Simulation summary

1. NaNCO (R3m, no. 160), +2% biaxial strain in the (0001) plane: DFT-PBE effective mass of electrons 0.65 m_e